Calculated properties

HSE06-D3(BJ)//r2SCAN+rVV10 predicts that the reaction ZrBr4* → Zr vacancy + ZrBr4(g) at a top Zr atom (originally bonded to 6 F; already out on the surface, 6.4 Å from its lattice site) on m-ZrO2(-111) fluorinated to 18.0 F per nm² (reconstructed surface, 1.33 nm² cell) (remark: not checked against measurements; a state may be metastable; the surface has many rebuilt forms, and lower ones may exist; the surface is metastable, as it has a lower form) has a ΔE_des of the etch product of 2.39 eV.